Calculated properties

## monoclinic strontium iron titanium oxide (Sr2FeTiO6) (space group C2/m)
r2SCAN meta-GGA results
magnetic moment: 0.0 μB/atom

## hexagonal Ta5Ge3B (space group P6_3/mcm), ISPIN = 1
DFT (PBE) results
density: 13.57 g/cm³
cohesive energy: 6.91 eV/atom
states at Fermi level: 0.46 per eV per atom

## trigonal potassium sodium zinc phosphide (KNaZn2P2) (space group P-3m1)
HSE06 hybrid DFT results
calculated least direct gap: 1.79 eV

## FeIrBr6 (space group P-31c)
r2SCAN+U+rVV10 results
magnetic moment: 0.0 μB/atom